compound, system, theory, remark, result
β-phase Si3N4 (0001) surface with areal densities of 6.0 NH2/nm² and 6.0 NH/nm², "band of the rock of NH2 bonded to Si (3 modes per cell) at the reacting site after the step N-H* + Hf(MeCp)2Me(OMe) → N-Hf(MeCp)2(OMe)* + CH4, 1.5 nm² cell", r2SCAN+rVV10, such values missed their lab check in r2SCAN+rVV10; the product may have lower forms, lower end of the band's harmonic frequency range 893 cm-1; harmonic wavenumber of the highest mode in the band 914 cm-1; harmonic frequency ω seen with the IR field perpendicular to the surface plane 893 cm-1; harmonic frequency for in-plane polarization 899 cm-1
amorphous SiO2 with 4.1 OH per nm², "band of the O-H stretch of OH bonded to Si (2 modes per cell) at the reacting site before the step O-H* + SiMe3(NMe2) → O-SiMe2(NMe2)* + CH4, 1.5 nm² cell", r2SCAN+rVV10, "such values missed their lab check in r2SCAN+rVV10; one small patch, and a learned potential made the glass", lower end of the band's harmonic frequency range 3831 cm-1; harmonic wavenumber of the highest mode in the band 3861 cm-1; harmonic frequency ω seen with the IR field perpendicular to the surface plane 3859 cm-1; harmonic frequency for in-plane polarization 3835 cm-1
H-passivated Si(110) surface with one H bonded to each top-layer Si, "band of the antisymmetric deformation of CH3 bonded to Si (6 modes per cell) at the reacting site after the step Si-H* + SiMe3(NMe2) → Si-SiMe3* + HNMe2, 1.3 nm² cell", r2SCAN+rVV10, the product may have lower forms, lower end of the band's harmonic frequency range 1429 cm-1; harmonic wavenumber of the highest mode in the band 1454 cm-1
otherwise H-saturated Ge(110) surface, "band of the antisymmetric deformation of GeH3 bonded to Ge (2 modes per cell) at the reacting site before the step GeH3* → GeH* + H2(g) (at two bonded surface atoms (Ge-GeH3 and Ge-H)), 1.4 nm² cell", r2SCAN+rVV10, -, lower end of the band's harmonic frequency range 873 cm-1; harmonic wavenumber of the highest mode in the band 879 cm-1